Simulation summary

NbWS2Se2 (P3m1, No. 156) was studied in DFT (LDA), where its N(E) within ~0.2 eV of EF equals 0.466 states/eV per atom.